a collision-limit estimate on ωB97M-V//PBE0-D3(BJ) run on gas-phase reaction [Hf(NH2)4]2 → 2 Hf(NH2)4 (remark: not checked against measurements) finished: log10(k∞,max/s⁻¹) at 200 °C = 3.0, log10(k∞,max/s⁻¹) at 300 °C = 6.2, log10(k∞,max/s⁻¹) at 400 °C = 8.4
a collision-limit estimate on r2SCAN-D4//PBE0-D3(BJ) run on the gas-phase reaction ZrI4 → ZrI3 + I (remark: not checked against measurements) finished: log10(k∞,max/s⁻¹) at 200 °C = -18.7, log10(k∞,max/s⁻¹) at 300 °C = -12.3, log10(k∞,max/s⁻¹) at 400 °C = -7.9